crystal  space group  case  functional  remark  result
tetragonal yttrium iron germanide YFeGe (100) surface  I4/mmm, #139  slab thickness = 8.0 Å  r²SCAN  -  average DOS within approximately ±0.2 eV of the Fermi level 0.696 states/eV per atom; spin polarization around the Fermi energy -10.08 %; highest spin moment of any atom 2.325 μB
HfTiPtS6  P3m1  neutral Pt interstitial, 36-atom cell  HSE06+D3  -  largest displacement magnitude among host-lattice atoms 0.346 Å
tetragonal TiCrCo2 intermetallic  P4/mmm, #123  neutral chromium vacancy defect (Vac_{Cr}), 32-atom simulation cell  r²SCAN  doubtful  average DOS within approximately ±0.4 eV of the Fermi level 0.511 states/eV per atom; spin polarization around the Fermi energy 46.98 %; M_tot per cell 27.53 μB; highest spin moment of any atom 2.483 μB
monoclinic Y2SSe2  C2/m, #12  -  PET-MAD-S 1.6 (machine-learned potential)  -  formation energy per atom -2.28 eV/atom
A15 CoV3  -  lead substitutional on vanadium (Pb_{V}), 1 of 24 replaced  r²SCAN  -  average DOS within approximately ±0.4 eV of the Fermi level 0.940 states/eV per atom
Hg3Zn3Se2Te4  Pmm2  -  Stillinger-Weber (force field)  -  average volume per atom 28.8 Å³/atom
monoclinic PtSnSSe3  Cm, #8  -  r2SCAN+D3(BJ)  -  average volume per atom 23.1 Å³/atom
tetragonal barium yttrium tantalum oxide Ba2YTaO6 (100) surface  I4/m, #87  slab thickness = 8.9 Å  HSE  -  γ_surf 1.14 J/m2